crystal & symmetry & functional & volume [Å³ per atom] \\
\hline
YGa$_{3}$N$_{4}$ & No. 8 & r2SCAN & 13.0 \\
Bi$_{2}$SbSe$_{4}$ & No. 12 & r²SCAN+rVV10 & 30.1 \\